{"compound": "perovskite BaTiO3", "system": "(001) film at -3% biaxial strain, space group P4mm, pseudocubic axes a ≤ b", "method": "r²SCAN+rVV10", "remark": "not checked against measurements; the cell is polar, so this may be a frozen ferroelectric's response", "ionic polarization calculated from formal charges [μC/cm²]": 31.0}
{"compound": "anatase-type TiO2 with Ti-site co-doping by 1 Al and 1 P per 16 formula units", "system": "space group P1, fully optimized lattice, most stable atomic arrangement found, axes referred to ideal anatase with a ≤ b", "method": "r²SCAN+rVV10", "remark": "not checked against measurements; the cell is polar, so this may be a frozen ferroelectric's response; includes local shifts around the defects", "ionic polarization calculated from formal charges [μC/cm²]": 9.3}
{"compound": "TiO2 (rutile phase, 8-f.u. supercell, 1 Ti replaced with Hf)", "system": "P1 film, (101) orientation, epitaxially clamped to SnO2, axes of the rutile aristotype", "method": "r²SCAN+rVV10", "remark": "not checked against measurements; for one orientation of the dopants; the cell is polar, so this may be a frozen ferroelectric's response; undoped rutile TiO2 comes out much too soft; includes local shifts around the defects", "ionic polarization calculated from formal charges [μC/cm²]": 6.8}
{"compound": "rutile TiO2 with 1 Pb for Ti and 1 O vacancy in 16 formula units", "system": "lowest arrangement found, stress-free, space group Cm, the ideal rutile cell's axes a ≤ b", "method": "DFT-PBEsol", "remark": "not checked against measurements; the rutile cell is partly reconstructed; the rutile cell can't hold a distortion that may lower it; the cell is polar, so this may be a frozen ferroelectric's response; undoped rutile TiO2 comes out much too soft; includes local shifts around the defects", "ionic polarization calculated from formal charges [μC/cm²]": 11.9}
{"compound": "rutile-based superlattice of TiO2 and SnO2 layered parallel to the (100) plane", "system": "1 and 1 cation planes in turn, stress-free, space group Cmm2, the ideal rutile cell's axes", "method": "DFT (LDA)", "remark": "not checked against measurements; the cell is polar, so this may be a frozen ferroelectric's response; undoped rutile TiO2 comes out much too soft", "ionic polarization calculated from formal charges [μC/cm²]": 9.2}
{"compound": "4-formula-unit SrTiO3 perovskite supercell with 1 La substituted for Sr and 1 Al for Ti", "system": "lowest-energy configuration found, (001) film under 0% biaxial strain, space group P1, pseudocubic axes with a ≤ b", "method": "DFT-PBEsol", "remark": "not checked against measurements; for one orientation of the dopants; the cell is polar, so this may be a frozen ferroelectric's response; omits the quantum motion that keeps real SrTiO3 non-polar; includes local shifts around the defects", "ionic polarization calculated from formal charges [μC/cm²]": 4.4}
{"compound": "(001)-oriented SrTiO3/CaTiO3 perovskite superlattice", "system": "1 and 1 cation planes in turn, stress-free, space group Pmc21, pseudocubic axes a ≤ b", "method": "DFT-PBEsol", "remark": "not checked against measurements; the cell is polar, so this may be a frozen ferroelectric's response; omits the quantum motion that keeps real SrTiO3 non-polar", "ionic polarization calculated from formal charges [μC/cm²]": 17.1}
{"compound": "8-formula-unit CaTiO3 perovskite supercell with 2 Y substituted for Ca and 2 Al for Ti", "system": "single quasirandom supercell with P1 symmetry at zero stress, pseudocubic axes a, b, c from shortest to longest", "method": "DFT-PBEsol", "remark": "not checked against measurements; the perovskite cell's tilts and polarity may come from its cation order; the cell is polar, so this may be a frozen ferroelectric's response; includes local shifts around the defects", "ionic polarization calculated from formal charges [μC/cm²]": 9.4}